DFT results

Q: What does r2SCAN give for Ag2MnSnS4 (silver manganese tin sulfide) [I-42m, No. 121]?
A: The electron effective mass in the ab plane is 0.24 m₀ and the electron effective mass along c is 0.31 m₀.

Task: estimate the r²SCAN+rVV10 result for chromium sulfide bromide [Pmmn, No. 59].
Answer: effective mass of electrons along the crystallographic b axis 0.23 m₀, electron effective mass along [100] 6.8 m₀ and electron effective mass along c 33 m₀

Task: estimate the r²SCAN+U result for Ba4Sr2La2Co4O15 [Cc].
Answer: atomic volume 15 Å³ per atom

Q: What does r2SCAN give for Ca2AlSbO6 [P21/c]?
A: The 2p orbital population per O atom (occupied states) is 5.2 and the barycentre of the filled part of the O 2p band referenced to the valence band edge E_v is -1.98 eV.

Task: estimate the r2SCAN result for CoSnGe (cobalt tin germanide) [F-43m, No. 216].
Answer: mean net atomic charge of Co from Bader analysis -0.43 e, mean net atomic charge of Sn from Bader analysis 0.51 e and mean net atomic charge of Ge from Bader analysis -0.08 e

Q: What does r²SCAN+rVV10 give for Rb2BeSiSe4 [Fddd, No. 70]?
A: The a-axis hole mass m_h,a is 0.87 m₀, the hole effective mass along the b axis is 0.96 m₀ and the c-axis hole mass m_h,c is 13 m₀.

Task: estimate the r2SCAN result for the Tb-Cu-Al compound TbCuAl [P-62m, No. 189].
Answer: single-crystal elastic constant C11 135 GPa, single-crystal elastic constant C12 53.8 GPa, single-crystal elastic constant C13 74.1 GPa, single-crystal elastic constant C33 120 GPa and single-crystal elastic constant C44 63.8 GPa

Task: estimate the r2SCAN result for Sb3O4F [Cc, No. 9].
Answer: E above hull 26 meV/atom, E_coh 4.05 eV per atom, ρ 5.22 g/cm3 and formation enthalpy with spin-orbit coupling -1.554 eV per atom

Task: estimate the r2SCAN result for Al8Si [I4/mmm].
Answer: mean net atomic charge of Al from Bader analysis 0.20 e and mean net atomic charge of Si from Bader analysis -1.60 e

Q: What does r2SCAN give for BaMg2PtSi [I4mm]?
A: The K_0 is 60 GPa.

Q: What does r²SCAN+rVV10 give for PbInPuCl6 (lead indium plutonium chloride) [P-31c, No. 163]?
A: The magnitude of the spin contribution to the plutonium magnetic moment in the presence of SOC is 4.55 Bohr magnetons and the total spin magnetic moment with spin-orbit coupling is 4.86 μB per formula unit.

Task: estimate the r2SCAN result for the V-W-Ru compound V6WRu5 [Cmmm, No. 65].
Answer: ΔE_f -0.3 eV per atom

Task: estimate the r²SCAN+U result for MnNb3(PO4)6 [P1, No. 1].
Answer: mean net atomic charge of Mn from Bader analysis 2.04 e, mean net atomic charge of Nb from Bader analysis 3.03 e, mean net atomic charge of P from Bader analysis 3.91 e and mean net atomic charge of O from Bader analysis -1.44 e

Q: What does r2SCAN give for the Mg-Rh-Ga compound Mg5Rh6Ga [Immm, No. 71]?
A: The single-crystal elastic constant C11 is 242 GPa, the single-crystal elastic constant C12 is 97.9 GPa, the single-crystal elastic constant C13 is 77.1 GPa, the single-crystal elastic constant C22 is 215 GPa, the single-crystal elastic constant C23 is 100 GPa and the single-crystal elastic constant C33 is 241 GPa.

Q: What does r2SCAN give for Y3CuSnSe7 [P63]?
A: The n-type DOS effective mass is 0.97 m₀, the CB effective density of states at 300 K is 2.4e+19 per cm³, the splitting between the lowest and second-lowest conduction bands is 0.43 eV, the effective hole mass is 1.0 m₀, the hole density-of-states effective mass is 1.7 m₀ and the effective DOS N_v (T = 300 K) is 5.4e+19 per cm³.

Task: estimate the r2SCAN result for Ca5Ga2Si (calcium gallium silicide) [I4/mcm, No. 140].
Answer: Drude plasma frequency 1.91 eV, root-mean-square Fermi velocity 2.42 ×10⁵ m/s, λ × ρ_0 36.5 ×10⁻¹⁶ Ω m², smallest intraband plasma frequency 1.66 eV, Drude plasma energy (maximum over directions) 2.02 eV and best-axis ρλ 33.6 ×10⁻¹⁶ Ω m²

Task: estimate the HSE06 result for K2BaCeBr8 (potassium barium cerium bromide) [Pmmm, No. 47].
Answer: calculated direct band gap 1.27 eV and calculated E_g (with SOC) 1.02 eV

Q: What does r2SCAN give for the 193Ir Mössbauer resonance in Ce2TaIr4Si3 (cerium tantalum iridium silicide) [P-4m2, No. 115]?
A: The mean IS (vs. metallic Ir) is 0.84 mm/s.

Q: What does r2SCAN give for the Cs-Zn-Pb-Sn compound Cs4Zn2PbSn [Amm2, No. 38]?
A: The electron band mass is 0.66 m₀.

Q: What does r2SCAN give for NaWSbO6 [Imma, No. 74]?
A: The V_zz at the Sb nucleus is 2.60 ×10²¹ V/m², the asymmetry parameter η of the Sb EFG tensor is 0.26, the Sb quadrupolar coupling magnitude is 34.2 MHz and the highest pure quadrupole resonance frequency of antimony is 10.1 MHz.

Q: What does r²SCAN+rVV10 give for Tl2NdTbS4 (thallium neodymium terbium sulfide) [P2/m, No. 10]?
A: The energy separation between the two highest valence bands is 0.71 eV.

Task: estimate the r2SCAN result for Rb4NaPu3O12 (rubidium sodium plutonium oxide) [Im-3m, No. 229].
Answer: total spin magnetic moment with spin-orbit coupling 2.74 μB per formula unit

Q: What does r2SCAN give for Sc2CoPdC (scandium cobalt palladium carbide) [P4/mmm, No. 123]?
A: The imaginary part of the dielectric constant due to interband transitions at 3 eV is 8.2 and the imaginary part of the dielectric constant due to interband transitions at 5 eV is 8.7.

Q: What does r2SCAN give for ThNH [F-43m, No. 216]?
A: The E above hull is 0.0 meV/atom, the E_coh is 5.82 eV per atom, the ρ is 9.36 g/cm3 and the formation enthalpy with spin-orbit coupling is -1.466 eV per atom.